DFT results

compound  symmetry  case  functional  remark  result
GaN  -  P–Sc complex (P_N–Sc_Ga), spin state with total moment 1 μB for defect charge +1 and 0 μB for defect charge 0  hybrid DFT (HSE06)  the pair isn't bound at some charges; from an extrapolated curve; such barriers missed their lab check, and real ones can be far lower  Eb,p (classical, CC diagram, q = 0 before capture) 0.02 eV; ΔEb for h⁺ capture (Marcus), initial charge state 0 0.02 eV
wurtzite AlN  P63mc  Ir on Al's site, net spin 2 μB at charge -2 and 1 μB at charge -3, in a metastable form at charge -3  hybrid DFT (HSE06)  such barriers missed their lab check, and real ones can be far lower  classical electron-capture energy barrier from the crossing of the configuration-coordinate curves, initial charge -2 0.03 eV; electron capture barrier from Marcus theory (initial charge state -2) 0.03 eV
monoclinic ZrO2  P21/c  Ba dopant on a Zr site (Ba_Zr), spin state with total moment 0 μB for defect charge 0 and 1 μB for defect charge -1  DD-r2SCAN  one charge is never the lowest (negative U); the carrier changes its orbital on the way; the host also self-traps holes; from an extrapolated curve; such barriers missed their lab check, and real ones can be far lower  Eb,p (classical, CC diagram, q = -1 before capture) 0.07 eV; ΔEb for h⁺ capture (Marcus), initial charge state -1 0.13 eV
monoclinic HfO2  P21/c  interstitial W, net spin 1 μB at charge +5 and 0 μB at charge +4  hybrid DFT (HSE06)  the spin is unsure; an unsure charge correction; the host also self-traps holes; such barriers missed their lab check, and real ones can be far lower  Eb,p (classical, CC diagram, q = +4 before capture) 0.33 eV; ΔEb for h⁺ capture (Marcus), initial charge state +4 0.31 eV
β-Si3N4  P63/m  Mg–Si complex (Mg_Si–Si_N), at the N site with 3 Si neighbors (average distance 1.73 Å), spin moment 1 μB in the 0 charge state and 0 μB in the -1 charge state, with the -1 charge state in a metastable structure  HISS  such barriers missed their lab check, and real ones can be far lower  classical electron-capture energy barrier from the crossing of the configuration-coordinate curves, initial charge 0 0.51 eV; electron capture barrier from Marcus theory (initial charge state 0) 0.44 eV
3C-SiC  -  Au dopant on a Si site (Au_Si), spin state with total moment 3 μB for defect charge 0 and 2 μB for defect charge -1  HISS  the spin is unsure; from an extrapolated curve; such barriers missed their lab check, and real ones can be far lower  classical electron-capture energy barrier from the crossing of the configuration-coordinate curves, initial charge 0 0.26 eV